3C-carborundum (space group F-43m, cubic) by GW (G0W0 from PBE) -> calculated smallest direct gap 5.621 eV; vs measured: smallest direct gap = 6.0 eV (cubic, 300 K)